At the RPBE level, orthorhombic MgSiN2(100) (slab: large) shows an E_ads(Cl) from RPBE of -1.16 eV, a ΔE_ads(OH) at the RPBE level of -0.98 eV and a RPBE adsorption energy of Cl relative to that of OH of -0.18 eV. According to RPBE, the (0001) surface of Ir28Zn28B (space group P3) (slab: large) has an E_ads(Cl) from RPBE of -1.31 eV, a ΔE_ads(OH) at the RPBE level of -1.40 eV and a RPBE adsorption energy of Cl relative to that of OH of 0.09 eV. According to RPBE, the (001) surface of Ti2TcAl (space group Pmma) (slab: large) has an E_ads(Cl) from RPBE of -1.66 eV, a ΔE_ads(OH) at the RPBE level of -1.38 eV and a RPBE adsorption energy of Cl relative to that of OH of -0.28 eV. At the RPBE level, Mg3BeGa5 (space group P321) (slab: large) (remark: −2.12 eV on another face) shows an E_ads(Cl) from RPBE of -1.80 eV.